First-principles data

Mo1 O5 V1 in No. 85 was studied in r2SCAN+U+rVV10, where its bulk modulus K equals 38 GPa.
Within r2SCAN, the (20-21) surface plane of V2AlC MAX phase is found to have an E_surf of 2.44 J m-2.
Mg1 O3 Si1 in No. 2 was studied in G0W0 with the Bethe-Salpeter equation (from r2SCAN), where its computed G0W0+BSE optical gap equals 7.14 eV, its lowest direct excitonic transition energy from G₀W₀ and the Bethe–Salpeter equation equals 7.17 eV and its computed electron–hole binding energy counted in the optical gap E_opt equals 0.70 eV. In the lab, Mg1 O3 Si1 (enstatite, Pbca) shows a band gap of 8.8 eV (300 K, normal-incidence specular reflectance).
La11 O36 V12 in No. 1 was studied in r2SCAN, where its net spin moment equals 0.00 μ_B/atom.